- HfO2 (amorphous, 6.7 surface OH per nm²), N atom (bonded to 2 C and Si, and to Hf of the surface) of intact adsorbed SiH2(NMe2)2, coverage 0.84 per nm²: r2SCAN on r2SCAN+rVV10 geometries (remark: one small patch, and a learned potential made the glass) atoms-in-molecules (AIM) charge on N in the ground state -1.50 e, q_Bader(N) with the core hole (hole charge included) -1.32 e, increase in the adsorbate's Bader electron population with the core hole (an overestimate of the charge transfer) 0.14